Simulation summary

According to r²SCAN, BeMgSn$_2$P$_4$ [I$\bar{4}$2m, no. 121] has a directionally averaged hole effective mass (harmonic mean) of 0.259 m_0.